Relaxed structures from a DFT study of SiH3N(CH3)2 adsorbed on Si-terminated TaSi2(10-12) precovered with 6.5 I per nm²

They can include metastable forms and reference structures, such as a clean host or a free molecule. Learned potentials proposed many of the starting structures, and made any amorphous part.

A slab (C2H9I10NSi61Ta27), relaxed in rev-vdW-DF2 with the first 45 atoms held:
110
Lattice="14.3049 0 0 -4.6427 10.6756 0 0 0 27.5" pbc="T T F"
Si 10.787 1.638 6
Si 6.519 2.264 6.038
Si -0.298 5.197 6
Si 9.74 5.822 6.038
Si 2.923 8.755 6
Si -1.344 9.381 6.038
Si 13.721 0.529 6.488
Si 2.636 4.087 6.488
Si 5.857 7.646 6.488
Ta 8.317 0.564 6.88
Si 4.068 1.101 6.86
Ta 11.538 4.123 6.88
Si 7.289 4.66 6.86
Ta 0.454 7.681 6.88
Si 10.509 8.218 6.86
Ta 0.257 3.004 7.31
Ta 3.478 6.563 7.31
Ta 6.698 10.121 7.31
Ta 1.67 0.107 7.74
Ta 4.891 3.665 7.74
Ta 8.112 7.224 7.74
Si 9.069 3.049 7.759
Si -2.015 6.607 7.759
Si 1.205 10.166 7.759
Si 12.182 1.921 8.132
Si 1.098 5.48 8.132
Si 4.319 9.038 8.132
Si 6.761 2.045 8.581
Si 2.493 2.671 8.62
Si 9.981 5.604 8.581
Si 5.714 6.229 8.62
Si -1.103 9.162 8.581
Si 8.935 9.788 8.62
Si 9.695 0.936 9.069
Si -1.389 4.494 9.069
Si 1.831 8.053 9.069
Si 0.042 1.508 9.442
Si 3.263 5.067 9.442
Si 6.483 8.625 9.442
Ta 4.291 0.971 9.461
Ta 7.512 4.53 9.461
Ta 10.733 8.088 9.461
Ta 10.536 3.411 9.891
Ta -0.548 6.97 9.891
Ta 2.672 10.528 9.891
Ta 11.955 0.528 10.276
Si 5.057 3.468 10.299
Ta 0.858 4.087 10.276
Si 8.264 6.998 10.322
Ta 4.095 7.644 10.295
Si -2.811 10.556 10.317
Si 8.194 2.319 10.685
Si 11.396 5.876 10.692
Si 0.32 9.423 10.684
Si 12.765 3.093 11.142
Si 1.706 6.612 11.143
Si 4.92 10.199 11.137
Si 2.572 2.4 11.172
Si 9.087 9.547 11.224
Si 5.891 6.038 11.292
Si 5.741 1.284 11.682
Si 8.899 4.903 11.72
Si -2.197 8.437 11.759
Ta 0.219 1.411 11.979
Ta 6.704 8.533 11.997
Ta 3.485 4.958 12.088
Si 10.394 1.886 12.206
Si -0.661 5.427 12.189
Si 2.545 9.001 12.166
Ta 3.316 0.195 12.439
Ta 6.524 3.782 12.375
Ta 9.736 7.349 12.407
Ta 7.956 0.837 12.811
Ta 11.151 4.39 12.815
Ta 0.089 7.942 12.81
Si 12.22 0.399 12.895
Si 4.146 2.586 12.926
Si 1.125 3.92 12.931
Si 4.382 7.599 12.939
Si -3.701 9.915 13.092
Si 7.404 6.298 13.291
Si 8.778 3.178 13.527
Si -2.249 6.673 13.509
Si 0.975 10.249 13.519
Si -1.128 2.96 13.733
Si 5.364 10.159 13.746
Si 2.198 6.71 13.763
I 4.874 4.19 14.742
I 9.615 8.687 15.067
I 2.835 0.829 15.229
I 6.863 0.525 15.528
I 10.104 4.022 15.531
I -0.939 7.534 15.526
I 7.05 6.467 15.893
I -0.638 2.595 16.2
I 5.905 10.204 16.234
I 2.719 6.777 16.284
H 2.68 3.455 17.121
H 6.332 3.501 17.689
H 5.574 2.047 18.402
H 5.339 5.818 18.475
C 5.835 3.098 18.597
Si 3.069 3.294 18.561
H 3.012 1.83 18.859
N 4.652 3.853 18.967
C 4.927 5.234 19.323
H 6.58 3.118 19.413
H 2.094 4.066 19.385
H 4.008 5.734 19.66
H 5.663 5.279 20.146

A slab (C2H9I10NSi61Ta27), relaxed in rev-vdW-DF2 with the first 45 atoms held:
110
Lattice="14.3049 0 0 -4.6427 10.6756 0 0 0 27.5" pbc="T T F"
Si 10.787 1.638 6
Si 6.519 2.264 6.038
Si -0.298 5.197 6
Si 9.74 5.822 6.038
Si 2.923 8.755 6
Si -1.344 9.381 6.038
Si 13.721 0.529 6.488
Si 2.636 4.087 6.488
Si 5.857 7.646 6.488
Ta 8.317 0.564 6.88
Si 4.068 1.101 6.86
Ta 11.538 4.123 6.88
Si 7.289 4.66 6.86
Ta 0.454 7.681 6.88
Si 10.509 8.218 6.86
Ta 0.257 3.004 7.31
Ta 3.478 6.563 7.31
Ta 6.698 10.121 7.31
Ta 1.67 0.107 7.74
Ta 4.891 3.665 7.74
Ta 8.112 7.224 7.74
Si 9.069 3.049 7.759
Si -2.015 6.607 7.759
Si 1.205 10.166 7.759
Si 12.182 1.921 8.132
Si 1.098 5.48 8.132
Si 4.319 9.038 8.132
Si 6.761 2.045 8.581
Si 2.493 2.671 8.62
Si 9.981 5.604 8.581
Si 5.714 6.229 8.62
Si -1.103 9.162 8.581
Si 8.935 9.788 8.62
Si 9.695 0.936 9.069
Si -1.389 4.494 9.069
Si 1.831 8.053 9.069
Si 0.042 1.508 9.442
Si 3.263 5.067 9.442
Si 6.483 8.625 9.442
Ta 4.291 0.971 9.461
Ta 7.512 4.53 9.461
Ta 10.733 8.088 9.461
Ta 10.536 3.411 9.891
Ta -0.548 6.97 9.891
Ta 2.672 10.528 9.891
Ta 11.943 0.529 10.276
Si 5.043 3.441 10.321
Ta 0.875 4.085 10.297
Si 8.273 6.998 10.317
Ta 4.091 7.645 10.276
Si -2.806 10.584 10.299
Si 8.176 2.317 10.692
Si 11.404 5.864 10.683
Si 0.331 9.435 10.684
Si 12.792 3.054 11.143
Si 1.698 6.64 11.138
Si 4.901 10.21 11.143
Si 5.865 5.989 11.224
Si 9.017 9.518 11.172
Si 2.667 2.48 11.296
Si 5.68 1.342 11.718
Si -2.125 8.404 11.683
Si 8.888 4.88 11.757
Ta 3.483 4.976 11.997
Ta 6.662 8.53 11.981
Ta 0.269 1.397 12.085
Si 10.423 1.868 12.191
Si -0.678 5.443 12.165
Si 2.532 9.003 12.207
Ta 3.306 0.222 12.374
Ta 6.514 3.791 12.404
Ta 9.756 7.316 12.437
Ta 7.931 0.833 12.815
Ta 11.172 4.383 12.809
Ta 0.091 7.954 12.81
Si 12.212 0.363 12.928
Si 1.152 4.038 12.948
Si 4.358 7.517 12.896
Si -3.717 9.707 12.933
Si 7.383 6.356 13.09
Si 4.182 2.739 13.282
Si 8.832 3.118 13.506
Si -2.25 6.69 13.515
Si 0.915 10.294 13.526
Si 2.144 6.603 13.745
Si 5.317 10.085 13.735
Si -1.044 3.112 13.762
I 1.691 0.584 14.773
I 6.388 5.132 15.064
I 9.25 7.969 15.221
I 6.872 0.484 15.531
I 10.126 3.998 15.522
I -0.998 7.621 15.524
I 3.787 2.957 15.864
I 2.691 6.689 16.238
I 5.824 9.764 16.206
I -0.593 3.027 16.294
H 4.259 0.566 18.039
H -3.025 8.277 18.078
H -0.736 9.5 18.177
H 9.453 9.925 18.24
N 2.254 0.1 18.494
H 2.456 2.205 18.503
C -0.963 10.489 18.602
Si -3.529 9.493 18.778
H 0.834 1.604 18.919
C 1.91 1.41 19.04
H -0.603 10.503 19.651
H 2.161 1.498 20.118
H -3.703 9.157 20.233

A slab (C2H9I10NSi61Ta27), relaxed in rev-vdW-DF2 with the first 45 atoms held:
110
Lattice="14.3049 0 0 -4.6427 10.6756 0 0 0 27.5" pbc="T T F"
Si 10.787 1.638 6
Si 6.519 2.264 6.038
Si -0.298 5.197 6
Si 9.74 5.822 6.038
Si 2.923 8.755 6
Si -1.344 9.381 6.038
Si 13.721 0.529 6.488
Si 2.636 4.087 6.488
Si 5.857 7.646 6.488
Ta 8.317 0.564 6.88
Si 4.068 1.101 6.86
Ta 11.538 4.123 6.88
Si 7.289 4.66 6.86
Ta 0.454 7.681 6.88
Si 10.509 8.218 6.86
Ta 0.257 3.004 7.31
Ta 3.478 6.563 7.31
Ta 6.698 10.121 7.31
Ta 1.67 0.107 7.74
Ta 4.891 3.665 7.74
Ta 8.112 7.224 7.74
Si 9.069 3.049 7.759
Si -2.015 6.607 7.759
Si 1.205 10.166 7.759
Si 12.182 1.921 8.132
Si 1.098 5.48 8.132
Si 4.319 9.038 8.132
Si 6.761 2.045 8.581
Si 2.493 2.671 8.62
Si 9.981 5.604 8.581
Si 5.714 6.229 8.62
Si -1.103 9.162 8.581
Si 8.935 9.788 8.62
Si 9.695 0.936 9.069
Si -1.389 4.494 9.069
Si 1.831 8.053 9.069
Si 0.042 1.508 9.442
Si 3.263 5.067 9.442
Si 6.483 8.625 9.442
Ta 4.291 0.971 9.461
Ta 7.512 4.53 9.461
Ta 10.733 8.088 9.461
Ta 10.536 3.411 9.891
Ta -0.548 6.97 9.891
Ta 2.672 10.528 9.891
Ta 11.942 0.541 10.284
Si 5.039 3.438 10.349
Ta 0.874 4.083 10.322
Si 8.268 7.011 10.294
Ta 4.089 7.65 10.332
Si -2.792 10.602 10.315
Si 8.178 2.294 10.704
Si 11.396 5.874 10.703
Si 0.287 9.454 10.686
Si 9.135 9.596 11.148
Si 4.927 10.268 11.135
Si 12.77 3.106 11.165
Si 2.715 2.437 11.284
Si 5.838 5.994 11.257
Si 1.71 6.635 11.251
Si 8.946 4.946 11.706
Si -2.159 8.472 11.652
Si 5.7 1.355 11.788
Ta 6.767 8.587 11.92
Ta 0.269 1.446 11.969
Ta 3.464 4.903 12.018
Si 2.366 9.035 12.057
Si 10.446 1.905 12.17
Si -0.724 5.447 12.169
Ta 9.768 7.422 12.349
Ta 6.613 3.782 12.374
Ta 3.384 0.2 12.483
Ta 0.039 8.001 12.81
Si 12.27 0.394 12.883
Ta 8.025 0.85 12.889
Ta 11.177 4.443 12.928
Si 4.454 8.339 12.924
Si 1.063 3.858 12.968
Si 7.457 6.393 13.014
Si -3.708 9.94 13.065
Si 4.265 2.796 13.334
Si 8.935 3.2 13.54
Si -2.305 6.792 13.469
Si 13.017 2.723 13.75
Si 1.173 10.22 13.784
Si 5.58 10.199 13.89
Si 1.143 5.986 14.044
H -2.065 10.065 13.963
I 3.855 6.399 14.528
Si 3.152 0.883 14.977
I 9.441 8.727 15.024
I 7.131 5.115 15.171
N 4.102 2.464 15.274
H 1.769 1.294 15.358
H 6.068 1.675 15.395
I -1.293 7.969 15.424
H 2.354 3.606 15.508
I 8.785 1.757 15.711
I 10.977 4.82 15.77
C 5.345 2.201 16.025
H 3.676 0.057 16.106
I 13.294 1.831 16.13
C 3.255 3.361 16.072
I 5.951 9.229 16.234
I 1.86 9.447 16.198
H 3.797 4.276 16.343
H 5.782 3.149 16.358
I 0.787 5.438 16.598
H 5.122 1.579 16.905
H 2.944 2.85 17.001

A slab (C2H9I10NSi61Ta27), relaxed in rev-vdW-DF2 with the first 45 atoms held:
110
Lattice="14.3049 0 0 -4.6427 10.6756 0 0 0 27.5" pbc="T T F"
Si 10.787 1.638 6
Si 6.519 2.264 6.038
Si -0.298 5.197 6
Si 9.74 5.822 6.038
Si 2.923 8.755 6
Si -1.344 9.381 6.038
Si 13.721 0.529 6.488
Si 2.636 4.087 6.488
Si 5.857 7.646 6.488
Ta 8.317 0.564 6.88
Si 4.068 1.101 6.86
Ta 11.538 4.123 6.88
Si 7.289 4.66 6.86
Ta 0.454 7.681 6.88
Si 10.509 8.218 6.86
Ta 0.257 3.004 7.31
Ta 3.478 6.563 7.31
Ta 6.698 10.121 7.31
Ta 1.67 0.107 7.74
Ta 4.891 3.665 7.74
Ta 8.112 7.224 7.74
Si 9.069 3.049 7.759
Si -2.015 6.607 7.759
Si 1.205 10.166 7.759
Si 12.182 1.921 8.132
Si 1.098 5.48 8.132
Si 4.319 9.038 8.132
Si 6.761 2.045 8.581
Si 2.493 2.671 8.62
Si 9.981 5.604 8.581
Si 5.714 6.229 8.62
Si -1.103 9.162 8.581
Si 8.935 9.788 8.62
Si 9.695 0.936 9.069
Si -1.389 4.494 9.069
Si 1.831 8.053 9.069
Si 0.042 1.508 9.442
Si 3.263 5.067 9.442
Si 6.483 8.625 9.442
Ta 4.291 0.971 9.461
Ta 7.512 4.53 9.461
Ta 10.733 8.088 9.461
Ta 10.536 3.411 9.891
Ta -0.548 6.97 9.891
Ta 2.672 10.528 9.891
Ta 11.954 0.524 10.274
Si 5.061 3.457 10.311
Ta 0.864 4.088 10.278
Si 8.266 7 10.322
Ta 4.093 7.636 10.282
Si -2.8 10.568 10.324
Si 8.185 2.314 10.692
Si 11.394 5.876 10.694
Si 0.315 9.432 10.69
Si 12.77 3.09 11.143
Si 1.698 6.633 11.136
Si 4.914 10.185 11.135
Si 2.612 2.412 11.196
Si 9.095 9.55 11.23
Si 5.873 6.021 11.321
Si 5.692 1.322 11.741
Si 8.89 4.897 11.74
Si -2.198 8.456 11.768
Ta 0.234 1.418 11.98
Ta 3.472 4.948 11.992
Ta 6.707 8.528 11.99
Si 10.405 1.874 12.202
Si -0.667 5.42 12.183
Si 2.547 8.986 12.16
Ta 6.524 3.769 12.42
Ta 9.735 7.348 12.41
Ta 3.316 0.225 12.466
Ta 7.96 0.807 12.813
Ta 11.158 4.388 12.816
Ta 0.089 7.934 12.801
Si 12.235 0.391 12.889
Si 1.135 3.918 12.919
Si 4.366 7.515 12.932
Si 4.139 2.704 13.084
Si -3.701 9.921 13.115
Si 7.376 6.306 13.309
Si 8.797 3.147 13.528
Si -2.244 6.68 13.502
Si 0.98 10.228 13.521
Si -1.138 2.946 13.741
Si 2.109 6.508 13.732
Si 5.387 10.155 13.725
I 5.421 3.589 15.116
I 9.626 8.664 15.077
I 2.82 0.763 15.268
I 7.001 0.218 15.546
I 10.054 4.103 15.525
I -0.935 7.543 15.517
I 6.882 6.617 15.827
I -0.613 2.641 16.211
I 2.566 6.125 16.207
I 5.995 10.37 16.206
H 11.355 6.526 17.917
H -3.869 10.408 17.901
H -2.603 9.164 18.04
N 9.749 8.505 18.502
C -3.53 9.542 18.497
H 8.135 9.857 18.451
H 9.049 5.99 18.581
Si 10.227 6.869 18.833
H 7.709 8.202 18.95
C 8.477 8.983 19.033
H -3.291 9.909 19.516
H 8.549 9.294 20.096
H 10.696 6.639 20.243

A slab (C2H9I10NSi61Ta27), relaxed in rev-vdW-DF2 with the first 45 atoms held:
110
Lattice="14.3049 0 0 -4.6427 10.6756 0 0 0 27.5" pbc="T T F"
Si 10.787 1.638 6
Si 6.519 2.264 6.038
Si -0.298 5.197 6
Si 9.74 5.822 6.038
Si 2.923 8.755 6
Si -1.344 9.381 6.038
Si 13.721 0.529 6.488
Si 2.636 4.087 6.488
Si 5.857 7.646 6.488
Ta 8.317 0.564 6.88
Si 4.068 1.101 6.86
Ta 11.538 4.123 6.88
Si 7.289 4.66 6.86
Ta 0.454 7.681 6.88
Si 10.509 8.218 6.86
Ta 0.257 3.004 7.31
Ta 3.478 6.563 7.31
Ta 6.698 10.121 7.31
Ta 1.67 0.107 7.74
Ta 4.891 3.665 7.74
Ta 8.112 7.224 7.74
Si 9.069 3.049 7.759
Si -2.015 6.607 7.759
Si 1.205 10.166 7.759
Si 12.182 1.921 8.132
Si 1.098 5.48 8.132
Si 4.319 9.038 8.132
Si 6.761 2.045 8.581
Si 2.493 2.671 8.62
Si 9.981 5.604 8.581
Si 5.714 6.229 8.62
Si -1.103 9.162 8.581
Si 8.935 9.788 8.62
Si 9.695 0.936 9.069
Si -1.389 4.494 9.069
Si 1.831 8.053 9.069
Si 0.042 1.508 9.442
Si 3.263 5.067 9.442
Si 6.483 8.625 9.442
Ta 4.291 0.971 9.461
Ta 7.512 4.53 9.461
Ta 10.733 8.088 9.461
Ta 10.536 3.411 9.891
Ta -0.548 6.97 9.891
Ta 2.672 10.528 9.891
Ta 11.931 0.526 10.262
Si 5.046 3.421 10.323
Ta 0.867 4.098 10.347
Si 8.285 7.019 10.309
Ta 4.095 7.655 10.272
Si -2.804 10.58 10.342
Si 8.176 2.307 10.699
Si 11.425 5.87 10.711
Si 0.327 9.463 10.725
Si 1.708 6.635 11.14
Si 4.915 10.233 11.147
Si 2.697 2.386 11.166
Si 12.77 3.108 11.175
Si 5.873 5.997 11.239
Si 9.109 9.576 11.179
Si 8.913 4.946 11.71
Si -2.139 8.472 11.689
Si 5.687 1.334 11.767
Ta 0.239 1.431 11.98
Ta 3.486 4.958 12.011
Ta 6.696 8.558 11.953
Si 10.448 1.874 12.231
Si -0.663 5.457 12.155
Si 2.526 9.029 12.195
Ta 6.557 3.8 12.382
Ta 9.799 7.401 12.381
Ta 3.367 0.221 12.556
Ta 0.132 7.988 12.821
Si 12.23 0.211 12.924
Ta 7.969 0.885 12.868
Ta 11.144 4.44 12.908
Si 4.345 7.488 12.861
Si 1.369 3.666 13.003
Si 7.461 6.405 13.058
Si -3.713 9.936 13.113
Si 4.057 2.726 13.187
Si 8.898 3.217 13.536
Si -2.205 6.741 13.481
Si 12.928 2.673 13.745
Si 2.178 6.574 13.715
Si 5.062 9.722 13.709
Si 1.121 10.278 13.806
H -2.083 10.041 13.995
I 6.719 5.14 15.083
I 9.645 8.562 15.101
H 1.441 1.172 15.225
Si 2.917 0.939 15.267
I 0.305 4.081 15.409
I -0.952 7.622 15.473
I 8.434 1.772 15.635
H 5.453 2.459 15.582
I 12.326 1.153 15.792
I 10.858 4.735 15.764
I 2.973 6.142 16.134
I 5.567 8.961 16.1
H -1.522 10.376 16.093
N 3.462 2.291 16.252
I 1.545 9.842 16.341
C 4.856 2.596 16.497
H 4.949 3.645 16.833
H 5.3 1.949 17.278
H 1.642 2.133 17.333
C 2.699 2.385 17.497
H 2.748 3.415 17.893
H 3.106 1.699 18.269

A slab (C2H9I10NSi61Ta27), relaxed in rev-vdW-DF2 with the first 45 atoms held:
110
Lattice="14.3049 0 0 -4.6427 10.6756 0 0 0 27.5" pbc="T T F"
Si 10.787 1.638 6
Si 6.519 2.264 6.038
Si -0.298 5.197 6
Si 9.74 5.822 6.038
Si 2.923 8.755 6
Si -1.344 9.381 6.038
Si 13.721 0.529 6.488
Si 2.636 4.087 6.488
Si 5.857 7.646 6.488
Ta 8.317 0.564 6.88
Si 4.068 1.101 6.86
Ta 11.538 4.123 6.88
Si 7.289 4.66 6.86
Ta 0.454 7.681 6.88
Si 10.509 8.218 6.86
Ta 0.257 3.004 7.31
Ta 3.478 6.563 7.31
Ta 6.698 10.121 7.31
Ta 1.67 0.107 7.74
Ta 4.891 3.665 7.74
Ta 8.112 7.224 7.74
Si 9.069 3.049 7.759
Si -2.015 6.607 7.759
Si 1.205 10.166 7.759
Si 12.182 1.921 8.132
Si 1.098 5.48 8.132
Si 4.319 9.038 8.132
Si 6.761 2.045 8.581
Si 2.493 2.671 8.62
Si 9.982 5.604 8.581
Si 5.714 6.229 8.62
Si -1.103 9.162 8.581
Si 8.935 9.788 8.62
Si 9.695 0.936 9.069
Si -1.389 4.494 9.069
Si 1.831 8.053 9.069
Si 0.042 1.508 9.442
Si 3.263 5.067 9.442
Si 6.483 8.625 9.442
Ta 4.291 0.971 9.461
Ta 7.512 4.53 9.461
Ta 10.733 8.088 9.461
Ta 10.536 3.411 9.891
Ta -0.548 6.97 9.891
Ta 2.672 10.528 9.891
Ta 11.954 0.524 10.275
Si 5.061 3.456 10.311
Ta 0.864 4.088 10.279
Si 8.266 7 10.322
Ta 4.093 7.636 10.283
Si -2.8 10.568 10.324
Si 8.185 2.314 10.692
Si 11.394 5.875 10.694
Si 0.316 9.431 10.69
Si 12.769 3.091 11.143
Si 1.698 6.633 11.136
Si 4.915 10.185 11.137
Si 2.613 2.413 11.196
Si 9.093 9.55 11.232
Si 5.873 6.02 11.318
Si 5.695 1.321 11.739
Si 8.891 4.896 11.739
Si -2.197 8.454 11.767
Ta 0.233 1.42 11.979
Ta 3.472 4.949 11.994
Ta 6.706 8.527 11.992
Si 10.403 1.876 12.201
Si -0.666 5.42 12.186
Si 2.547 8.987 12.16
Ta 6.524 3.769 12.42
Ta 9.735 7.347 12.408
Ta 3.317 0.225 12.465
Ta 7.961 0.807 12.814
Ta 11.158 4.388 12.816
Ta 0.087 7.934 12.803
Si 12.235 0.398 12.89
Si 1.136 3.919 12.919
Si 4.365 7.517 12.933
Si 4.142 2.702 13.081
Si -3.695 9.926 13.11
Si 7.376 6.3 13.305
Si 8.795 3.148 13.53
Si -2.246 6.681 13.502
Si 0.98 10.228 13.52
Si -1.132 2.954 13.742
Si 2.107 6.513 13.73
Si 5.395 10.163 13.734
I 5.404 3.582 15.117
I 9.602 8.68 15.063
I 2.817 0.757 15.264
I 7.003 0.223 15.54
I 10.065 4.09 15.531
I -0.95 7.551 15.523
I 6.888 6.61 15.829
I -0.594 2.658 16.205
I 2.563 6.129 16.206
I 6.002 10.366 16.221
H 7.464 3.948 17.975
H 5.141 0.739 18.24
H 7.321 2.193 18.256
H 5.511 5.398 18.383
H 3.178 2.208 18.507
C 7.003 3.18 18.623
N 5.551 3.296 18.579
H 3.983 4.665 18.925
Si 4.569 1.914 18.959
C 5.078 4.605 19.016
H 7.411 3.316 19.645
H 5.353 4.825 20.068
H 4.524 1.585 20.425

A slab (C2H9I10NSi61Ta27), relaxed in rev-vdW-DF2 with the first 45 atoms held:
110
Lattice="14.3049 0 0 -4.6427 10.6756 0 0 0 27.5" pbc="T T F"
Si 10.787 1.638 6
Si 6.519 2.264 6.038
Si -0.298 5.197 6
Si 9.74 5.822 6.038
Si 2.923 8.755 6
Si -1.344 9.381 6.038
Si 13.721 0.529 6.488
Si 2.636 4.087 6.488
Si 5.857 7.646 6.488
Ta 8.317 0.564 6.88
Si 4.068 1.101 6.86
Ta 11.538 4.123 6.88
Si 7.289 4.66 6.86
Ta 0.454 7.681 6.88
Si 10.509 8.218 6.86
Ta 0.257 3.004 7.31
Ta 3.478 6.563 7.31
Ta 6.698 10.121 7.31
Ta 1.67 0.107 7.74
Ta 4.891 3.665 7.74
Ta 8.112 7.224 7.74
Si 9.069 3.049 7.759
Si -2.015 6.607 7.759
Si 1.205 10.166 7.759
Si 12.182 1.921 8.132
Si 1.098 5.48 8.132
Si 4.319 9.038 8.132
Si 6.761 2.045 8.581
Si 2.493 2.671 8.62
Si 9.981 5.604 8.581
Si 5.714 6.229 8.62
Si -1.103 9.162 8.581
Si 8.935 9.788 8.62
Si 9.695 0.936 9.069
Si -1.389 4.494 9.069
Si 1.831 8.053 9.069
Si 0.042 1.508 9.442
Si 3.263 5.067 9.442
Si 6.483 8.625 9.442
Ta 4.291 0.971 9.461
Ta 7.512 4.53 9.461
Ta 10.733 8.088 9.461
Ta 10.536 3.411 9.891
Ta -0.548 6.97 9.891
Ta 2.672 10.528 9.891
Ta 11.95 0.523 10.273
Si 5.058 3.469 10.301
Ta 0.853 4.083 10.268
Si 8.264 6.996 10.324
Ta 4.095 7.645 10.281
Si -2.811 10.55 10.314
Si 8.196 2.322 10.683
Si 11.402 5.876 10.704
Si 0.319 9.43 10.682
Si 12.769 3.1 11.148
Si 1.706 6.624 11.147
Si 4.916 10.189 11.136
Si 2.573 2.394 11.155
Si 9.089 9.54 11.217
Si 5.885 6.037 11.29
Si 5.744 1.297 11.672
Si 8.91 4.904 11.719
Si -2.2 8.444 11.754
Ta 0.216 1.402 11.968
Ta 6.701 8.528 11.995
Ta 3.472 4.984 12.118
Si 10.399 1.871 12.198
Si -0.626 5.432 12.207
Si 2.561 8.981 12.195
Ta 3.311 0.209 12.436
Ta 6.524 3.79 12.381
Ta 9.738 7.349 12.407
Ta 7.956 0.848 12.804
Ta 11.159 4.383 12.837
Ta 0.083 7.966 12.804
Si 12.195 0.328 12.876
Si 4.14 2.601 12.92
Si 1.124 3.815 12.898
Si 4.393 7.548 12.931
Si -3.705 9.916 13.093
Si 7.407 6.289 13.294
Si 8.788 3.179 13.518
Si -2.236 6.679 13.499
Si 0.982 10.278 13.498
Si 12.974 2.688 13.708
Si 5.299 10.087 13.735
Si 2.043 6.573 13.808
I 4.844 4.238 14.749
H 1.231 5.598 15.066
I 9.597 8.676 15.05
I 2.849 0.814 15.25
I 6.814 0.642 15.503
I 10.109 4.008 15.547
I -0.96 7.75 15.512
H 1.559 3.372 15.626
I 7.125 6.42 15.916
I 13.301 1.744 16.104
H -0.638 4.686 16.107
I 3.172 7.437 16.05
Si 0.833 4.548 16.171
I 5.773 10.078 16.235
H 3.026 3.532 17.581
N 1.364 4.81 17.771
C 2.64 4.31 18.257
H 3.397 5.115 18.329
H -0.272 6.037 18.275
C 0.732 5.786 18.644
H 1.323 6.72 18.705
H 2.512 3.863 19.259
H 0.63 5.376 19.663
